Computed values

Lu2PdZnO6 (R-3) was studied in r²SCAN+rVV10, where its formation enthalpy equals -2.40 eV per atom.

A15 Mo3Pt (Pm-3n) was studied in HSE06 hybrid DFT, where its formation enthalpy equals -0.07 eV per atom.

In2Ga3BAs6 (Pmm2) was studied in HSE06 hybrid DFT, where its formation enthalpy equals -0.22 eV per atom.

Sc2SnN3 (Immm) was studied in r²SCAN+SOC, where its formation enthalpy equals -1.17 eV per atom.

Within DFT (PBEsol), HgIn2SeTe3 (P1) is found to have a formation enthalpy of -0.30 eV per atom.

Within RPA@r²SCAN, Na2TiF6 (P-31m) is found to have a formation enthalpy of -3.32 eV per atom.

Within PET-OMat-S+D3(BJ) (machine-learned potential), KCd2InSe2S2 (Fmm2) is found to have a formation enthalpy of -0.72 eV per atom.

Within DFT (PBEsol), NbPt (Pmma) is found to have a formation enthalpy of -0.67 eV per atom.

MgTi2Mo (P4/mmm) was studied in PET-OMat-S (machine-learned potential), where its formation enthalpy equals -0.03 eV per atom.

Within r²SCAN+D3(BJ)-ATM, Ba2LaNbO6 (C2/m) is found to have a formation enthalpy of -3.33 eV per atom.

Hf2TaNbSiGe (C2/c) was studied in OFR2 (remark: doubtful: it includes the strain energy of another functional's geometry), where its formation enthalpy equals -0.65 eV per atom.

K4CuP2S8 (P-1) was studied in HSE06 hybrid DFT, where its formation enthalpy equals -0.90 eV per atom.

Al2Si2S5O (Cm) was studied in DFT (PBEsol), where its formation enthalpy equals -1.08 eV per atom.

Within DFT (PBEsol), IrTiCu6 (P4/mmm) is found to have a formation enthalpy of 0.09 eV per atom.

WMoN (P4/nmm) was studied in WC, where its formation enthalpy equals -0.40 eV per atom.

TaPt (P4/nmm) was studied in rMS-RPBEl, where its formation enthalpy equals -0.64 eV per atom.

RbZn2BO3Br2 (R32) was studied in DFT (PBEsol), where its formation enthalpy equals -1.80 eV per atom.

Within vdW-DF-C09, ZrTi2Pd (P4/mmm) is found to have a formation enthalpy of -0.31 eV per atom.

Within r2SCAN meta-GGA, Sb2O2S (C2/c) is found to have a formation enthalpy of -0.91 eV per atom.

Sc4NiPt3Sb4 (P-43m) was studied in DFT-LDA, where its formation enthalpy equals -1.15 eV per atom.

Hf4CN3 (P4/mmm) was studied in DFT (PBEsol), where its formation enthalpy equals -1.69 eV per atom.

VCr2 (C2/m) was studied in r2SCAN meta-GGA, where its formation enthalpy equals 0.10 eV per atom.

Within MACE-MPA-0 (machine-learned potential), CaCu4Bi2 (R-3m) is found to have a formation enthalpy of -0.07 eV per atom.

Within SG4, InGa2Se2 (R3m) is found to have a formation enthalpy of -0.32 eV per atom.